r²SCAN+rVV10 run on aminated m-HfO2(001) carrying 3.8 μ2-NH2 and 3.8 μ2-OH per nm², band of the bend of OH bonded to two Hf and Mo (the lower in wavenumber of 2 such; 2 modes per cell) at the reacting site after the step N-H* + MoO2Cl2 → N-MoO2Cl* + HCl, cell area 1.1 nm² (remark: such values missed their lab check in r2SCAN+rVV10; the product may have lower forms; less sure, as it couples to atoms that were held) finished: lowest harmonic normal-mode frequency within the band = 581 cm⁻¹, maximum harmonic wavenumber among the band's modes = 603 cm⁻¹, band position in the harmonic approximation with the electric vector perpendicular to the surface = 602 cm⁻¹, ω_harm (E ∥ surface) = 594 cm⁻¹
r²SCAN+rVV10 run on OH-terminated α-cristobalite SiO2(101) with 4.9 single Si-OH groups per nm², band of the rock of CH3 bonded to Si (mixed with the antisymmetric Si-C stretch of CH3 bonded to Si; the 3rd highest in wavenumber of 3 such; 2 modes per cell) at the reacting site before the step O-SiMe3* + ZrCl4 → O-ZrCl3* + SiMe3Cl (earlier: SiMe3(NMe2) binds at O-H and loses NMe2 as HNMe2), cell area 1.6 nm² (remark: such values missed their lab check in r2SCAN+rVV10; less sure, as it couples to atoms that were held) finished: lowest harmonic normal-mode frequency within the band = 665 cm⁻¹, maximum harmonic wavenumber among the band's modes = 694 cm⁻¹
r²SCAN+rVV10 run on Si(100)-(2×1), with one H on each dimer atom, band of the skeletal bend at N bonded to two C and Hf (mixed with the skeletal bend at Hf bonded to three N and Si; the 3rd highest in wavenumber of 3 such; 2 modes per cell) at the reacting site after the step Si-H* + Hf(NEt2)4 → Si-Hf(NEt2)3* + HNEt2, 1.2 nm² cell (remark: the product may have lower forms) finished: lowest harmonic normal-mode frequency within the band = 384 cm⁻¹, maximum harmonic wavenumber among the band's modes = 389 cm⁻¹